First-principles data

According to a fit to the RPA's screening (on r2SCAN's bands), AlNb3O6 (P6_322) has a reciprocal screening length of 1.42 Å⁻¹.

At the r2SCAN+rVV10 level, ThTc3C (Pm-3m) shows a formation energy of -0.1 eV per atom.